| Crystal | Case | Theory | Ga-As Wiberg bond order (bond to the leaving group) | Intrinsic atomic orbital charge on the central Ga [e] | Intrinsic atomic orbital charge on the leaving As [e] |
|---|---|---|---|---|---|
| second activated complex formed as HBr splits the gallium–arsenic bond of GaCl$_{2}$(H$_{2}$O)-AsH$_{2}$ (a cluster mimicking GaAs) in aqueous solution | 3 further explicit waters, etchant at 1 mol/L, its parts already together, a path on which the metal first binds the new group; at this point: H transfer | ωB97M-V/SMD//B3LYP-D4 | 0.82 | 0.60 | 0.21 |